Simulation summary

When a neutral Mg vacancy in MgGeN2 (R-3m) (28-atom cell) is calculated with rSCAN, the total spin magnetic moment of the cell is 2 μ_B and the maximum local spin moment is 0.163 μ_B.
We ran SCAN on a neutral vacancy on the cadmium sublattice (site 3 of 4) in CdZnS2 (P3m1) (periodic cell with 48 atoms) (remark: doubtful: the moment doesn't fit the electron count, so bands are partly filled on this k-mesh) and found that its total spin magnetic moment of the cell is 1.55 μ_B and its maximum local spin moment is 0.280 μ_B.
When a gallium dopant on a zinc site (site 1 of 3) in CdHgZn3S5 (R3m) (dopant: Ga, 16.7%) is calculated with r²SCAN (remark: doubtful), the total spin magnetic moment of the cell is 0.103 μ_B and the maximum local spin moment is 0.031 μ_B.
We ran r²SCAN+D3(BJ) on neutral antisite sulfur on the gallium sublattice in In3GaSe2S2 (R3m) ((0001) biaxial strain ε = +2.4% (indexed on the ordered crystal's axes), 32 atoms per cell) (remark: doubtful) and found that its total spin magnetic moment of the cell is 0.400 μ_B and its maximum local spin moment is 0.085 μ_B.
We ran PBEsol+D3(BJ) on a cadmium dopant on a gallium site (next to 1 In and 3 Se) in In2Ga2Se3Te (P3m1) (1/8 substitution) (remark: doubtful: the moment doesn't fit the electron count, so bands are partly filled on this k-mesh) and found that its total spin magnetic moment of the cell is 0.521 μ_B and its maximum local spin moment is 0.017 μ_B.
When the neutral hydrogen interstitial in zinc blende ZnTe (periodic cell with 32 atoms) is calculated with RPBE (remark: doubtful), the total spin magnetic moment of the cell is 0.282 μ_B and the maximum local spin moment is 0.113 μ_B.
We ran LDA on a neutral vacancy on the antimony sublattice (site 5 of 5) in Ga4AlSb5 (Cm) (periodic cell with 30 atoms) (remark: doubtful) and found that its total spin magnetic moment of the cell is 0.001 μ_B and its maximum local spin moment is 0.000 μ_B.
We ran GGA-PBE on Si substituting for N in NaNO3 (R32) (1 in 9) and found that its total spin magnetic moment of the cell is 0.956 μ_B and its maximum local spin moment is 0.133 μ_B.
We ran AM05 on a neutral vacancy on the lanthanum sublattice (site 2 of 2) in La2TaNbO8 (P2) (periodic cell with 24 atoms) and found that its total spin magnetic moment of the cell is 3 μ_B and its maximum local spin moment is 0.468 μ_B.
We ran GGA-PBEsol on a tin dopant on an arsenic site (site 3 of 3) in Al2PAs (Cm) (dopant: Sn, 8.33%) (remark: doubtful: the moment doesn't fit the electron count, so bands are partly filled on this k-mesh) and found that its total spin magnetic moment of the cell is 0.500 μ_B and its maximum local spin moment is 0.053 μ_B.
When a titanium dopant on an aluminum site (next to 1 As and 3 P) in Al3P2As (C222) (1/12 substitution) is calculated with LDA, the total spin magnetic moment of the cell is 1 μ_B and the maximum local spin moment is 0.814 μ_B.
We ran GGA-PBE on a neutral vacancy on the rubidium sublattice in RbLaO2 (R-3m) (periodic cell with 28 atoms) and found that its total spin magnetic moment of the cell is 0.999 μ_B and its maximum local spin moment is 0.076 μ_B.
We ran GGA-PBEsol on a neutral vacancy on the sulfur sublattice in sulfohalite (Na6S2O8FCl) (periodic cell with 36 atoms) and found that its total spin magnetic moment of the cell is 6 μ_B and its maximum local spin moment is 1.331 μ_B.
When Sn substituting for Al (site 2 of 3) in HAl5O8 (P63mc) (1 in 10) is calculated with PBE+D3(BJ) (remark: doubtful), the total spin magnetic moment of the cell is 0.125 μ_B and the maximum local spin moment is 0.052 μ_B.
When Al substituting for Si (site 3 of 3) in Sn2GeSi3N8 (Pm) (1 in 6) is calculated with GGA-PBE (remark: doubtful: the moment doesn't fit the electron count, so bands are partly filled on this k-mesh), the total spin magnetic moment of the cell is 0.755 μ_B and the maximum local spin moment is 0.134 μ_B.
When a neutral vacancy on the bismuth sublattice (site 1 of 2) in GeBi2Sb2Te7 (P3m1) (periodic cell with 48 atoms) is calculated with rVV10 (remark: doubtful), the total spin magnetic moment of the cell is 1.036 μ_B.
We ran SCC-DFTB+LJ (tight binding) on the neutral hydrogen interstitial in graphite (carbon) (P63/mmc) (periodic cell with 36 atoms) (remark: doubtful: the moment doesn't fit the electron count, so bands are partly filled on this k-mesh) and found that its total spin magnetic moment of the cell is 0.512 μ_B and its maximum local spin moment is 0.077 μ_B.
When neutral antisite gallium on the nitrogen sublattice (site 1 of 3) in GaAl5N6 (P31m) (periodic cell with 36 atoms) is calculated with GGA-PBE, the total spin magnetic moment of the cell is 1.999 μ_B.
When As substituting for Se (site 4 of 7) in Al8Se7S (P3m1) (1 in 28) is calculated with PBE+D3, the total spin magnetic moment of the cell is 0.999 μ_B and the maximum local spin moment is 0.282 μ_B.
We ran LAK on a neutral Sr-on-Ta antisite in double perovskite Sr2AlTaO6 (Fm-3m) (40-atom cell) and found that its total spin magnetic moment of the cell is 3 μ_B and its maximum local spin moment is 0.284 μ_B.
We ran GGA-PBE on a nitrogen dopant on an oxygen site in zincite (zinc(II) oxide) (dopant: N, 6.25%) and found that its total spin magnetic moment of the cell is 0.994 μ_B and its maximum local spin moment is 0.400 μ_B.
We ran LDA on Mn substituting for Cu in chalcostibite CuSbS2 (Pnma) (1 in 8) (remark: doubtful: the moment doesn't fit the electron count, so bands are partly filled on this k-mesh) and found that its total spin magnetic moment of the cell is 4.883 μ_B and its maximum local spin moment is 4.474 μ_B.
When a vanadium dopant on a zinc site (next to 1 Se and 3 Te) in CdZnSeTe (P3m1) (1/8 substitution) is calculated with GGA-PBE (remark: doubtful: the moment doesn't fit the electron count, so bands are partly filled on this k-mesh), the total spin magnetic moment of the cell is 2.889 μ_B and the maximum local spin moment is 2.303 μ_B.
We ran r²SCAN on a neutral P vacancy (site 2 of 3) in B2NP (Cm) (36-atom cell) and found that its total spin magnetic moment of the cell is 1 μ_B and its maximum local spin moment is 0.328 μ_B.